{"compound": "α-Al₂O₃(0001) hydroxylated to 15.3 bridging OH/nm²", "system": "reaction O-H* + GeBr4 → O-GeBr3* + HBr (first ligand exchange), lateral cell size 1.37 nm²", "method": "HSE06-D3(BJ)//r2SCAN+rVV10", "computed gap of the thin slab with its surface states (before the step) [eV]": 5.66, "highest occupied level of the slab (before the step, relative to vacuum) [eV]": -6.32, "lowest unoccupied level of the slab (before the step, relative to vacuum) [eV]": -0.67, "computed gap of the thin slab with its surface states (after the step, with any gaseous product gone) [eV]": 3.93, "highest occupied level of the slab (after the step, with any gaseous product gone, relative to vacuum) [eV]": -6.86, "lowest unoccupied level of the slab (after the step, with any gaseous product gone, relative to vacuum) [eV]": -2.93}
{"compound": "Ga on Si's site near the interface of SiO2 on the polar faces of Al0.25Ga0.75N", "system": "1.8 Å into the amorphous SiO2 from interface 1, the metal face, (0001), of Al0.25Ga0.75N against SiO2, at a site bonded to 4 O", "method": "HISS", "remark": "one site in one model; the same calculation in HSE06 missed its lab check", "transition level above valence band of Al0.25Ga0.75N (0/-1) [eV]": 1.33}
{"compound": "ZrO₂", "space_group": "P4₂/nmc", "system": "iron substitutional on zirconium (Fe_Zr)", "method": "r2SCAN with HSE06 band edges", "remark": "such peaks were too low in GaN; this method missed its lab check on levels", "emission peak if radiative (hole capture at charge -2) [eV]": 2.92}
{"compound": "amorphous SiO2 with 4.1 OH per nm²", "system": "band of the bend of OH bonded to Si (mixed with the Si-O stretch of OH bonded to Si; the lower in wavenumber of 2 such; one mode per cell) at the reacting site after the step O-H* + O-Hf(OH)3* → (O)2Hf(OH)2* + H2O (earlier: HfCl4 binds at O-H and loses Cl as HCl, then H2O replaces the grafted group's Cl with OH, releasing HCl (three times)), 1.5 nm² cell", "method": "r2SCAN+rVV10", "remark": "one small patch, and a learned potential made the glass; the product may have lower forms", "share of the named motion in the band [%]": 52}
{"compound": "monoclinic Ga₂O₃", "system": "molybdenum substitutional on gallium (Mo_Ga), tetrahedral Ga site, charge +1, 2 unpaired electrons, no free-carrier scattering, 1e20 defects/cm³, 300 K, relaxation-time approximation", "method": "HSE06 (partly with r2SCAN force constants) + T-matrix and Boltzmann transport", "remark": "the same calculation in r2SCAN missed its lab check on dopants that give free carriers; the defect's scattering is probably a little low; leaves out scattering by the defect's spin or reorientation", "phonon frequency (below which 50% of the heat is carried) [THz]": 2.4, "phonon mean free path (below which 50% of the heat is carried) [nm]": 31}
{"compound": "(2×1)-reconstructed Ge(100) surface with each dimer capped by one OH and one H and all OH on the same side of the row", "system": "band of the antisymmetric C-H stretch of CH3 bonded to N (the 2nd highest in wavenumber of 3 such; one mode per cell) at the reacting site after the step O-H* + Hf(NEtMe)4 → O-Hf(NEtMe)3* + HNEtMe, A_cell = 1.3 nm²", "method": "rev-vdW-DF2", "remark": "not checked against measurements; the product may have lower forms", "infrared intensity (per cell, field normal to the surface) [km/mol]": 0.0}
{"compound": "wurtzite AlN co-doped with Mg (16.7% of cation sites) and Ti (16.7% of cation sites)", "system": "film orientation (0001), biaxial strain -1%, one Al₃₂Mg₈Ti₈N₄₈ SQS, switching path: uniform, via layered hexagonal", "method": "HSE06 on r2SCAN+rVV10 geometries", "computed band gap (at the transition state) [eV]": 1.47}
{"compound": "the reaction OH* → H* + O* on Al/Cu-terminated η2-CuAl(001) (axes b < c < a)", "method": "optB88-vdW//rev-vdW-DF2", "remark": "not checked against measurements", "reaction energy (each species adsorbed separately) [eV]": -0.21}